With PBEsol, we obtain for Ca4GeTe2S3 [C2] (-2.4% uniaxial strain along [100]) a calculated band gap E_g of 1.51 eV.
When unstrained HfSiO4 (amorphous) is measured, the band gap is 6.0 eV. Calculations on HfSiO4 (hafnium orthosilicate) [#216] (+2.4% uniaxial strain along [110], other dimensions held) with DD-RSH-CAM yield a calculated band gap E_g of 9.44 eV.
Measurements on AgNbO3 (phase not stated) find a band gap of 2.86 eV. Calculations on AgNbO3 (silver niobium oxide) [#148] with r2SCANh yield a calculated band gap E_g of 3.53 eV.
Calculations on PtNiGeSi [#6] with PBEsol yield a calculated band gap E_g of 0.00 eV.
As measured, unstrained Bi2O3 (β, tetragonal, P-421c) has a band gap of 2.58 eV. Calculations on beta-bismuth trioxide (-0.5% uniaxial strain along [110]) with HSE06 yield a calculated band gap E_g of 2.82 eV.
With r2SCAN+rVV10, we obtain for In2Al4N5As [P3m1] a calculated band gap E_g of 0.00 eV.
Calculations on In3Ga5Sb5As3 [#25] (+1.5% biaxial strain in the (100) plane) with vdW-DF2 yield a calculated band gap E_g of 0.00 eV.
With M06-HF, we obtain for Mg2CdHg4Te7 [R3m] a calculated band gap E_g of 5.32 eV.
Calculations on Ta2W3Ge (tantalum tungsten germanide) [#65] with PBEsol yield a calculated band gap E_g of 0.00 eV.
With r²SCAN, we obtain for Al2Ga2S5Se [#5] a calculated band gap E_g of 1.49 eV.
With HSE06, we obtain for Ti2MnF9 [P-3m1] a calculated band gap E_g of 0.00 eV.
Calculations on MgIrNiGa [F-43m] with PBEsol yield a calculated band gap E_g of 0.00 eV.